{"formula": "zinc-blende InP", "sg": "F-43m", "case": "O on P's site, charge -1", "xc": "DFT (r2SCAN)", "off-centre shift of oxygen relative to the lattice site [Å]": 0.00}
{"formula": "I atom loss from gaseous BFI2 to form BFI", "xc": "r2SCAN-D4//ωB97X-D3(BJ)", "remark": "not checked against measurements", "ΔE_diss(0 K) [eV]": 3.29}
{"formula": "SiF2CH3* dissociation into CH3* and SiF2* on Mo(110)", "xc": "optB88-vdW//rev-vdW-DF2", "remark": "the same calculation in rev-vdW-DF2 missed its lab check", "E_a from the adsorbed reactant [eV]": 0.66}
{"formula": "gas-phase dissociation SnMeF⁻ → SnMe⁻ + F", "xc": "ωB97M-V//ωB97X-D3(BJ)", "remark": "not checked against measurements", "ΔE_diss(0 K) [eV]": 5.14}
{"formula": "rhombohedral FOY", "case": "N_i center", "xc": "DD-RSH-CAM", "remark": "a lower state may be missing; the host's gap may be too wide; this method missed its lab check", "(2+/1+) defect level above the top of the valence band [eV]": 3.47, "(2+/1+) defect level below the bottom of the conduction band [eV]": 5.06, "(1+/1-) defect level above the top of the valence band [eV]": 4.12, "(1+/1-) defect level below the bottom of the conduction band [eV]": 4.40}
{"formula": "NH2/H-terminated Si(100)-(2×1) (one of each per dimer, all NH2 on the same side of the dimer row)", "case": "band of the antisymmetric Hf-Cl stretch of Cl bonded to Hf (mixed with the motion of the slab's own bonds; one mode per cell) at the reacting site after the step N-H* + HfCl4 → N-HfCl3* + HCl, A_cell = 1.2 nm²", "xc": "rev-vdW-DF2", "remark": "the product may have lower forms", "mean bond length ⟨r⟩ of the stretching bonds [Å]": 2.416}
{"formula": "a-InGaZnO4", "case": "O atom (of a hydroxyl; neighbours In at 2.13 Å (which has 5 O), In at 2.19 Å (6 O); H at 0.979 Å; 0.98 Å from the defect) at interstitial H (charge +1; as a hydroxyl; nearest metals Zn at 2.3 Å, In at 2.5 Å, In at 2.6 Å, Ga at 2.8 Å and Zn at 3.0 Å), 1 eV broadening applied, energy calibrant: measured ZnO peak", "xc": "r2SCAN with half a core hole", "remark": "not checked against measurements; a learned potential made the glass", "X-ray absorption cross-section σ at O K-edge peak 1 of 2 [Mb]": 1.08, "absolute height of the 2nd of 2 peaks in the oxygen K-edge absorption spectrum [Mb]": 1.05}
{"formula": "formation of the CO⁺/MoBr(CO)⁻ ion pair in electron collisions with free MoBr(CO)2 molecules", "xc": "CCSD(T)//ωB97X-D3(BJ)", "remark": "not checked against measurements; a ground state's spin is unsure", "minimum energy thermochemically required for the reaction at 0 K [eV]": 13.66}